Relaxed structures from a DFT study of Zn on Si's site at the 30° Shockley partial in Si (Fd-3m)

They can include metastable forms and reference structures, such as a clean host or a free molecule. Learned potentials proposed many of the starting structures, and made any amorphous part.

The defect in the dipole's cell (Si575Zn), relaxed in r2SCAN:
576
Lattice="20.5541 -18.8822 0.9265 19.5229 18.8822 -0.7957 0 0 15.3992" pbc="T T T"
Si 11.993 9.031 -0.318
Si 25.376 9.004 -0.17
Si 14.233 9.815 -0.201
Si 27.583 9.803 -0.245
Si 14.256 12.185 -0.18
Si 16.552 3.534 -0.081
Si 23.242 3.524 -0.055
Si 16.503 5.891 -0.148
Si 23.192 5.876 -0.111
Si 18.731 6.668 -0.118
Si 25.411 6.653 -0.148
Si 18.71 9.024 -0.135
Si 20.936 9.803 -0.128
Si 20.941 12.161 -0.102
Si 23.162 12.944 -0.126
Si 16.5 12.956 -0.115
Si 23.193 15.301 -0.063
Si 21.028 2.739 -0.037
Si 16.554 15.315 -0.043
Si 18.798 16.107 -0.017
Si 12.378 -0.41 0.141
Si 18.913 -0.397 0.083
Si 14.55 0.391 0.069
Si 21.118 0.385 0.064
Si 12.422 -2.777 0.266
Si 25.759 -2.748 0.254
Si 28.088 -6.662 0.402
Si 10.29 -6.035 0.437
Si 10.284 -3.726 0.438
Si 30.326 -3.443 0.443
Si 30.322 -5.835 0.503
Si 8.056 -6.741 0.568
Si 5.877 -2.777 0.675
Si 32.594 -2.707 0.822
Si 5.949 -0.395 0.85
Si 3.784 0.407 0.94
Si 39.543 -0.407 1.065
Si 37.35 0.4 1.116
Si 4.06 2.762 1.159
Si 6.329 3.529 1.242
Si 32.806 -0.363 1.283
Si 6.377 5.894 1.317
Si 33.108 3.609 1.382
Si 30.906 2.898 1.54
Si 33.151 5.949 1.468
Si 8.626 6.648 1.518
Si 10.876 9.843 1.579
Si 9.184 -0.625 1.718
Si 10.949 2.695 1.68
Si 13.138 5.881 1.681
Si 28.757 6.655 1.656
Si 15.358 9.033 1.737
Si 28.713 9.014 1.652
Si 13.173 3.518 1.763
Si 26.603 3.513 1.835
Si 19.851 5.88 1.816
Si 26.546 5.866 1.768
Si 15.369 6.67 1.76
Si 22.071 6.659 1.809
Si 22.045 9.012 1.793
Si 17.592 9.811 1.786
Si 24.263 9.791 1.759
Si 24.258 12.141 1.78
Si 17.607 12.171 1.813
Si 19.837 12.952 1.831
Si 24.476 0.38 1.943
Si 17.683 2.745 1.866
Si 24.38 2.736 1.869
Si 19.903 3.525 1.874
Si 19.885 15.31 1.901
Si 22.111 16.104 1.885
Si 15.597 -0.397 2.042
Si 22.27 -0.403 1.978
Si 28.83 -0.369 1.95
Si 11.244 0.368 2.038
Si 17.802 0.393 2.006
Si 17.951 -16.113 2.085
Si 20.18 -15.32 2.072
Si 20.239 -12.963 2.145
Si 20.178 -3.535 2.113
Si 15.726 -2.751 2.128
Si 22.395 -2.757 2.119
Si 22.47 -12.18 2.164
Si 15.832 -12.149 2.192
Si 15.83 -9.801 2.224
Si 22.487 -9.82 2.194
Si 18.044 -9.022 2.188
Si 24.72 -9.042 2.242
Si 18.019 -6.669 2.178
Si 24.709 -6.68 2.222
Si 13.574 -5.903 2.242
Si 20.235 -5.889 2.168
Si 13.528 -3.55 2.192
Si 26.903 -3.527 2.22
Si 30.875 0.673 2.231
Si 11.397 -9.066 2.348
Si 26.941 -5.891 2.299
Si 9.169 -2.885 2.33
Si 29.129 -2.698 2.3
Si 29.201 -9.851 2.402
Si 11.378 -6.727 2.371
Si 31.448 -6.656 2.462
Si 6.947 -5.962 2.505
Si 6.962 -3.622 2.549
Si 33.694 -5.894 2.661
Si 33.735 -3.524 2.735
Si 7.254 0.364 2.698
Si 36.006 -2.768 2.815
Si 2.712 -0.408 2.858
Si 0.521 0.398 2.908
Si 36.275 -0.413 3.035
Si 34.109 0.393 3.126
Si 7.475 2.705 3.15
Si 34.162 2.773 3.281
Zn 29.746 3.691 3.413
Si 32.079 6.769 3.411
Si 9.746 3.433 3.536
Si 9.754 5.825 3.477
Si 11.993 9.032 3.532
Si 29.907 6.011 3.603
Si 11.989 6.651 3.578
Si 14.231 9.818 3.65
Si 27.595 9.796 3.589
Si 14.318 2.738 3.729
Si 16.498 5.886 3.702
Si 23.197 5.876 3.73
Si 18.726 6.665 3.731
Si 25.412 6.66 3.682
Si 18.71 9.023 3.713
Si 25.38 9.011 3.671
Si 20.935 9.805 3.719
Si 14.251 12.19 3.672
Si 20.947 12.163 3.744
Si 23.171 12.946 3.719
Si 16.494 12.959 3.74
Si 27.642 0.334 3.848
Si 21.036 2.741 3.806
Si 27.665 2.663 3.78
Si 16.545 3.527 3.769
Si 23.249 3.521 3.784
Si 16.542 15.319 3.815
Si 23.215 15.305 3.781
Si 18.784 16.107 3.839
Si 25.483 -0.451 3.917
Si 18.958 -0.392 3.921
Si 14.438 0.387 3.95
Si 21.163 0.389 3.902
Si 21.268 -16.116 3.989
Si 16.856 -15.311 4.031
Si 23.513 -15.323 4.017
Si 19.061 -2.744 4.028
Si 12.225 -0.428 4.048
Si 16.915 -12.955 4.103
Si 23.575 -12.964 4.092
Si 19.136 -12.174 4.079
Si 19.144 -9.818 4.111
Si 21.367 -9.04 4.116
Si 21.344 -6.686 4.103
Si 16.913 -5.879 4.104
Si 23.568 -5.914 4.132
Si 23.51 -3.564 4.067
Si 16.854 -3.53 4.053
Si 12.415 -2.774 4.123
Si 25.725 -2.782 4.11
Si 25.818 -12.189 4.159
Si 12.54 -9.794 4.245
Si 25.844 -9.821 4.182
Si 14.738 -9.003 4.161
Si 14.706 -6.66 4.155
Si 28.084 -9.04 4.299
Si 28.09 -6.661 4.252
Si 10.248 -5.918 4.294
Si 30.328 -5.839 4.35
Si 10.226 -3.556 4.301
Si 30.338 -3.45 4.286
Si 8.052 -6.736 4.41
Si 5.918 -2.795 4.515
Si 6.129 -0.432 4.636
Si 32.61 -2.709 4.652
Si 3.921 0.389 4.743
Si 30.884 0.681 4.714
Si 32.944 -0.364 5.019
Si 39.485 -0.406 4.953
Si 37.292 0.401 5.014
Si 4.08 2.754 4.998
Si 6.344 3.518 5.075
Si 33.058 3.645 5.198
Si 6.386 5.887 5.158
Si 33.152 5.976 5.324
Si 30.855 2.907 5.431
Si 8.632 6.646 5.363
Si 10.876 9.844 5.429
Si 10.922 2.681 5.545
Si 13.129 5.871 5.534
Si 28.727 6.711 5.504
Si 28.698 9.052 5.513
Si 13.159 3.502 5.617
Si 26.545 3.517 5.647
Si 26.529 5.875 5.595
Si 15.363 6.663 5.61
Si 15.357 9.028 5.584
Si 22.044 9.012 5.639
Si 17.592 9.806 5.634
Si 24.261 9.79 5.603
Si 24.254 12.139 5.632
Si 28.969 -0.358 5.691
Si 17.687 2.747 5.711
Si 24.342 2.735 5.727
Si 19.905 3.527 5.718
Si 19.852 5.881 5.661
Si 22.071 6.659 5.651
Si 17.611 12.166 5.658
Si 19.842 12.951 5.677
Si 19.893 15.309 5.742
Si 22.122 16.105 5.724
Si 15.632 -0.398 5.848
Si 17.828 0.394 5.826
Si 24.437 0.381 5.839
Si 17.937 -16.112 5.938
Si 20.171 -15.317 5.926
Si 22.242 -0.407 5.861
Si 20.234 -12.96 5.998
Si 22.465 -12.175 6.017
Si 15.839 -12.144 6.046
Si 22.487 -9.816 6.046
Si 18.044 -9.021 6.043
Si 18.016 -6.669 6.033
Si 20.232 -5.891 6.023
Si 13.534 -3.552 6.042
Si 20.173 -3.537 5.967
Si 15.732 -2.751 5.97
Si 22.389 -2.76 5.974
Si 11.088 0.349 5.988
Si 15.83 -9.796 6.079
Si 24.721 -9.037 6.095
Si 24.714 -6.674 6.072
Si 13.579 -5.904 6.085
Si 26.949 -5.883 6.149
Si 26.916 -3.516 6.068
Si 29.154 -2.688 6.137
Si 11.395 -9.065 6.175
Si 11.382 -6.728 6.176
Si 29.202 -9.853 6.25
Si 31.444 -6.654 6.316
Si 9.143 -2.875 6.306
Si 6.94 -5.965 6.356
Si 6.944 -3.626 6.426
Si 33.687 -5.887 6.513
Si 33.724 -3.513 6.594
Si 35.987 -2.757 6.673
Si 2.774 -0.407 6.654
Si 0.581 0.398 6.717
Si 7.089 0.392 6.651
Si 36.137 -0.39 6.922
Si 9.14 -0.622 6.961
Si 33.924 0.436 7.027
Si 7.447 2.723 7.02
Si 34.106 2.8 7.128
Si 9.747 5.83 7.33
Si 32.031 6.723 7.273
Si 9.732 3.442 7.392
Si 29.82 3.563 7.414
Si 29.828 5.923 7.41
Si 11.986 6.651 7.429
Si 11.994 9.031 7.381
Si 27.572 9.824 7.439
Si 25.4 6.658 7.521
Si 25.37 9.009 7.518
Si 14.233 9.816 7.495
Si 14.257 12.186 7.514
Si 27.839 0.413 7.639
Si 14.332 2.739 7.575
Si 27.639 2.757 7.583
Si 16.552 3.534 7.617
Si 23.222 3.524 7.638
Si 16.503 5.891 7.55
Si 23.184 5.877 7.578
Si 18.731 6.667 7.579
Si 18.711 9.024 7.563
Si 20.936 9.804 7.568
Si 20.941 12.161 7.596
Si 23.162 12.944 7.57
Si 16.5 12.956 7.582
Si 23.193 15.301 7.635
Si 25.628 -0.402 7.738
Si 21.015 2.738 7.66
Si 16.556 15.316 7.654
Si 18.799 16.107 7.681
Si 21.282 -16.116 7.829
Si 12.379 -0.409 7.841
Si 18.912 -0.398 7.784
Si 14.551 0.391 7.769
Si 21.116 0.385 7.766
Si 16.829 -15.308 7.87
Si 23.524 -15.325 7.856
Si 23.581 -12.966 7.935
Si 19.135 -12.172 7.932
Si 16.84 -3.535 7.906
Si 23.53 -3.539 7.916
Si 19.048 -2.75 7.881
Si 16.912 -12.954 7.959
Si 25.824 -12.196 8.004
Si 19.148 -9.815 7.963
Si 25.846 -9.827 8.03
Si 14.711 -9.028 8.014
Si 21.372 -9.033 7.968
Si 14.684 -6.679 8.009
Si 21.355 -6.676 7.953
Si 16.895 -5.889 7.957
Si 23.581 -5.896 7.981
Si 12.422 -2.776 7.966
Si 25.756 -2.75 7.956
Si 12.498 -9.813 8.098
Si 28.084 -9.043 8.148
Si 28.088 -6.662 8.104
Si 10.289 -6.033 8.137
Si 10.284 -3.725 8.138
Si 30.326 -3.443 8.144
Si 30.322 -5.835 8.203
Si 8.05 -6.726 8.259
Si 5.877 -2.776 8.371
Si 32.596 -2.712 8.524
Si 5.95 -0.395 8.548
Si 3.785 0.406 8.639
Si 39.543 -0.406 8.76
Si 37.35 0.4 8.809
Si 4.061 2.761 8.856
Si 6.331 3.528 8.941
Si 32.814 -0.369 8.971
Si 6.378 5.892 9.017
Si 33.104 3.617 9.114
Si 33.135 5.955 9.177
Si 8.627 6.647 9.217
Si 28.699 6.73 9.326
Si 28.688 9.065 9.34
Si 10.877 9.841 9.278
Si 9.184 -0.624 9.417
Si 10.95 2.695 9.38
Si 30.902 2.873 9.356
Si 13.139 5.882 9.381
Si 26.508 5.895 9.448
Si 15.359 9.035 9.435
Si 13.175 3.518 9.463
Si 26.538 3.542 9.51
Si 19.849 5.881 9.514
Si 15.371 6.671 9.459
Si 22.069 6.661 9.504
Si 22.043 9.014 9.491
Si 17.593 9.811 9.485
Si 24.26 9.792 9.453
Si 24.257 12.142 9.478
Si 17.607 12.171 9.511
Si 19.839 12.951 9.53
Si 28.822 -0.383 9.644
Si 24.475 0.388 9.645
Si 17.679 2.746 9.566
Si 24.343 2.742 9.564
Si 19.896 3.526 9.574
Si 19.886 15.309 9.599
Si 22.112 16.103 9.584
Si 15.596 -0.398 9.743
Si 22.271 -0.402 9.681
Si 11.244 0.369 9.737
Si 17.801 0.393 9.706
Si 17.941 -16.113 9.771
Si 20.175 -15.319 9.761
Si 20.24 -12.963 9.845
Si 20.178 -3.535 9.814
Si 15.725 -2.751 9.829
Si 22.395 -2.755 9.82
Si 15.824 -12.153 9.899
Si 22.471 -12.18 9.863
Si 15.825 -9.804 9.928
Si 22.488 -9.82 9.895
Si 18.041 -9.024 9.89
Si 24.72 -9.042 9.943
Si 18.017 -6.671 9.879
Si 24.709 -6.68 9.922
Si 13.572 -5.902 9.943
Si 20.234 -5.89 9.869
Si 13.527 -3.549 9.893
Si 26.901 -3.53 9.921
Si 26.94 -5.893 10.001
Si 9.169 -2.884 10.029
Si 29.124 -2.708 10.002
Si 30.882 0.609 9.954
Si 29.202 -9.853 10.101
Si 11.389 -9.061 10.05
Si 11.377 -6.723 10.073
Si 31.45 -6.658 10.162
Si 6.944 -5.957 10.203
Si 6.96 -3.619 10.248
Si 33.698 -5.901 10.358
Si 33.743 -3.536 10.432
Si 7.253 0.363 10.398
Si 36.011 -2.771 10.513
Si 2.712 -0.409 10.557
Si 0.521 0.397 10.606
Si 36.284 -0.416 10.73
Si 34.119 0.386 10.821
Si 7.475 2.704 10.85
Si 34.199 2.767 10.985
Si 32.03 6.721 11.122
Si 9.746 3.433 11.236
Si 29.783 3.725 11.222
Si 9.754 5.824 11.176
Si 11.994 9.031 11.232
Si 29.79 6.032 11.254
Si 11.989 6.65 11.278
Si 14.232 9.817 11.349
Si 27.583 9.814 11.294
Si 14.319 2.739 11.43
Si 27.651 2.768 11.428
Si 16.499 5.888 11.402
Si 23.187 5.88 11.431
Si 18.729 6.666 11.432
Si 25.399 6.671 11.383
Si 18.711 9.024 11.413
Si 25.372 9.02 11.372
Si 20.937 9.804 11.421
Si 14.252 12.186 11.373
Si 20.947 12.162 11.445
Si 23.171 12.944 11.42
Si 16.495 12.956 11.439
Si 27.696 0.4 11.544
Si 21.025 2.741 11.508
Si 16.545 3.529 11.471
Si 23.232 3.527 11.487
Si 16.545 15.316 11.515
Si 23.215 15.303 11.481
Si 18.786 16.105 11.538
Si 18.955 -0.395 11.621
Si 25.524 -0.4 11.617
Si 14.438 0.389 11.65
Si 21.16 0.388 11.603
Si 21.268 -16.117 11.68
Si 16.881 -15.311 11.727
Si 23.513 -15.323 11.712
Si 19.057 -2.749 11.728
Si 12.225 -0.426 11.747
Si 16.92 -12.955 11.804
Si 23.577 -12.964 11.791
Si 19.139 -12.171 11.779
Si 19.148 -9.814 11.811
Si 21.371 -9.033 11.816
Si 21.351 -6.677 11.803
Si 16.904 -5.89 11.805
Si 23.577 -5.899 11.832
Si 16.849 -3.537 11.753
Si 23.525 -3.543 11.767
Si 12.415 -2.772 11.823
Si 25.745 -2.748 11.808
Si 25.819 -12.19 11.858
Si 12.511 -9.83 11.945
Si 25.845 -9.822 11.881
Si 14.716 -9.025 11.862
Si 14.694 -6.677 11.855
Si 28.085 -9.041 11.998
Si 28.093 -6.662 11.951
Si 10.246 -5.914 11.995
Si 30.331 -5.841 12.049
Si 10.225 -3.553 12.001
Si 30.344 -3.453 11.987
Si 8.046 -6.723 12.113
Si 5.918 -2.798 12.218
Si 6.129 -0.434 12.337
Si 32.627 -2.73 12.354
Si 3.92 0.388 12.443
Si 30.931 0.606 12.405
Si 32.985 -0.399 12.723
Si 39.487 -0.408 12.652
Si 37.294 0.398 12.715
Si 4.076 2.753 12.696
Si 6.341 3.518 12.774
Si 33.135 3.614 12.928
Si 6.385 5.886 12.858
Si 30.935 2.864 13.02
Si 33.145 5.951 13.017
Si 8.631 6.645 13.062
Si 10.875 9.843 13.129
Si 10.921 2.681 13.245
Si 13.129 5.871 13.234
Si 28.704 6.724 13.22
Si 28.692 9.058 13.211
Si 13.158 3.503 13.318
Si 26.509 5.894 13.307
Si 15.363 6.664 13.311
Si 15.357 9.028 13.286
Si 22.045 9.012 13.343
Si 17.592 9.806 13.335
Si 24.263 9.788 13.312
Si 24.254 12.138 13.336
Si 28.988 -0.359 13.395
Si 17.687 2.747 13.413
Si 24.346 2.743 13.419
Si 19.906 3.527 13.424
Si 26.543 3.541 13.356
Si 19.854 5.882 13.365
Si 22.075 6.659 13.359
Si 17.611 12.166 13.36
Si 19.842 12.95 13.378
Si 19.893 15.308 13.444
Si 22.122 16.104 13.425
Si 15.631 -0.398 13.547
Si 17.827 0.394 13.526
Si 24.444 0.389 13.539
Si 17.96 -16.116 13.635
Si 20.185 -15.318 13.622
Si 22.247 -0.403 13.559
Si 20.239 -12.961 13.696
Si 15.83 -12.152 13.743
Si 22.468 -12.174 13.715
Si 22.49 -9.815 13.744
Si 18.041 -9.023 13.741
Si 18.015 -6.671 13.732
Si 20.232 -5.89 13.721
Si 13.534 -3.553 13.741
Si 20.176 -3.536 13.666
Si 15.731 -2.752 13.67
Si 22.392 -2.755 13.673
Si 11.088 0.349 13.688
Si 15.826 -9.803 13.776
Si 24.723 -9.035 13.793
Si 24.716 -6.672 13.771
Si 13.577 -5.906 13.784
Si 26.95 -5.881 13.846
Si 26.918 -3.513 13.765
Si 29.154 -2.691 13.834
Si 29.203 -9.854 13.95
Si 11.392 -9.067 13.875
Si 11.381 -6.73 13.873
Si 31.445 -6.656 14.016
Si 9.143 -2.874 14.007
Si 6.941 -5.968 14.065
Si 6.944 -3.629 14.131
Si 33.69 -5.895 14.218
Si 33.727 -3.526 14.299
Si 35.99 -2.762 14.374
Si 2.773 -0.408 14.355
Si 0.579 0.397 14.418
Si 7.088 0.392 14.351
Si 36.145 -0.396 14.628
Si 9.139 -0.621 14.661
Si 33.937 0.427 14.74
Si 7.444 2.723 14.719
Si 34.174 2.79 14.836
Si 29.859 3.53 15.001
Si 9.746 5.83 15.03
Si 32.036 6.714 14.965
Si 9.73 3.442 15.092
Si 29.842 5.889 15.088
Si 11.985 6.651 15.129
Si 27.85 0.416 15.337
Si 14.332 2.739 15.276
Si 27.673 2.761 15.268
Si 25.637 -0.399 15.434
Si 21.283 -16.117 15.532
Si 16.871 -15.314 15.574
Si 23.524 -15.326 15.557
Si 23.581 -12.966 15.635
Si 19.137 -12.171 15.629
Si 16.841 -3.535 15.604
Si 23.533 -3.537 15.614
Si 19.049 -2.75 15.579
Si 16.917 -12.956 15.652
Si 25.824 -12.196 15.703
Si 19.151 -9.814 15.66
Si 25.846 -9.827 15.728
Si 14.711 -9.03 15.711
Si 21.374 -9.032 15.666
Si 14.685 -6.68 15.707
Si 21.357 -6.674 15.651
Si 16.895 -5.889 15.655
Si 23.583 -5.895 15.68
Si 12.5 -9.821 15.793
Si 28.084 -9.043 15.847
